- AgSb3Te4 [I4/mmm]: MACE-MPA-0 (machine-learned potential) modulus of rigidity (Hill average) 17.57 GPa, Young's modulus E in the Hill approximation 46.31 GPa, C11 99.24 GPa, C12 19.69 GPa, C13 13.91 GPa, C33 89.61 GPa
- Sc2PtNiZn4 [Amm2]: PET-OMat-S (machine-learned potential) modulus of rigidity (Hill average) 24.73 GPa, Young's modulus E in the Hill approximation 68.52 GPa, highest Γ-point phonon frequency of the simulation cell 226.3 cm-1, Hill-averaged Poisson ratio 0.385, speed of sound (longitudinal, polycrystalline) 4.175 km s⁻¹, polycrystalline transverse sound velocity 1.803 km s⁻¹
- ordered Ta$_{0.875}$Nb$_{0.125}$ [I4/mmm]: PET-MAD-S 1.6 (machine-learned potential) modulus of rigidity (Hill average) 31.98 GPa, Young's modulus E in the Hill approximation 88.74 GPa, C11 181.1 GPa, C12 93.89 GPa, C13 118.6 GPa, C33 158.3 GPa
- CsZnAs [C2/m]: DFT (PBEsol) modulus of rigidity (Hill average) 10.75 GPa, Young's modulus E in the Hill approximation 27.59 GPa, Hill-averaged Poisson ratio 0.284, speed of sound (longitudinal, polycrystalline) 2.730 km s⁻¹, polycrystalline transverse sound velocity 1.500 km s⁻¹
- Ba5ZnCd5 [Amm2]: PET-OMat-S (machine-learned potential) modulus of rigidity (Hill average) 6.06 GPa, Young's modulus E in the Hill approximation 16.48 GPa, highest Γ-point phonon frequency of the simulation cell 131.2 cm-1, E$_{mix}$ (ref. Ba$_5$Zn$_6$ and Ba$_5$Cd$_6$, both P$\bar{6}$m2) 2.570 meV/atom, Hill-averaged Poisson ratio 0.360, speed of sound (longitudinal, polycrystalline) 2.262 km s⁻¹
- Ti$_4$Co$_5$Ir$_3$ [Pm]: MACE-MPA-0 (machine-learned potential) (remark: doubtful: it relaxed to a cell whose proportions differ from the given one's by over 8%) modulus of rigidity (Hill average) 64.82 GPa, Young's modulus E in the Hill approximation 175.9 GPa, highest Γ-point phonon frequency of the simulation cell 259.9 cm-1, E$_{mix}$ (ref. TiIr$_2$ and TiCo$_2$, both Pnma) -0.395 meV/atom, Hill-averaged Poisson ratio 0.357, speed of sound (longitudinal, polycrystalline) 5.113 km s⁻¹
- Cu$_2$HgSiSeTe$_3$ [Cm]: PET-OMat-S (machine-learned potential) modulus of rigidity (Hill average) 20.43 GPa, Young's modulus E in the Hill approximation 53.87 GPa, Hill-averaged Poisson ratio 0.318, speed of sound (longitudinal, polycrystalline) 3.513 km s⁻¹, polycrystalline transverse sound velocity 1.813 km s⁻¹, Θ$_D$ (elastic) 200.7 K
- ordered Mg$_{0.5}$Cd$_{0.5}$S$_{0.5}$Te$_{0.375}$Se$_{0.125}$ [I4/mmm]: PET-MAD-S 1.6 (machine-learned potential) modulus of rigidity (Hill average) 32.11 GPa, Young's modulus E in the Hill approximation 82.51 GPa, highest Γ-point phonon frequency of the simulation cell 294.0 cm-1, Hill-averaged Poisson ratio 0.285, speed of sound (longitudinal, polycrystalline) 4.544 km s⁻¹, polycrystalline transverse sound velocity 2.492 km s⁻¹
- WPt$_3$CuAg [I4/mmm]: EAM (force field) modulus of rigidity (Hill average) 53.12 GPa, Young's modulus E in the Hill approximation 146.3 GPa, highest Γ-point phonon frequency of the simulation cell 199.5 cm-1, E$_{mix}$ (ref. WPt$_3$Cu$_2$ and WPt$_3$Ag$_2$, both P4/mmm) 22.44 meV/atom, Hill-averaged Poisson ratio 0.377, speed of sound (longitudinal, polycrystalline) 3.934 km s⁻¹
- ordered Hf$_{0.5}$Zr$_{0.5}$TiAs [I4mm]: PET-OMAD-S (machine-learned potential) modulus of rigidity (Hill average) 58.98 GPa, Young's modulus E in the Hill approximation 153.7 GPa, C11 177.7 GPa, C12 125.7 GPa, C13 81.51 GPa, C33 235.1 GPa
- Ru$_6$Al$_5$P [Immm]: SevenNet-l3i5 (machine-learned potential) modulus of rigidity (Hill average) 60.76 GPa, Young's modulus E in the Hill approximation 166.8 GPa, Hill-averaged Poisson ratio 0.372, speed of sound (longitudinal, polycrystalline) 6.109 km s⁻¹, polycrystalline transverse sound velocity 2.756 km s⁻¹, Θ$_D$ (elastic) 390.0 K
- LuLi$_5$ [C2/m]: PET-OMAD-S (machine-learned potential) modulus of rigidity (Hill average) 6.93 GPa, Young's modulus E in the Hill approximation 18.32 GPa, highest Γ-point phonon frequency of the simulation cell 327.6 cm-1, Hill-averaged Poisson ratio 0.323, speed of sound (longitudinal, polycrystalline) 3.123 km s⁻¹, polycrystalline transverse sound velocity 1.597 km s⁻¹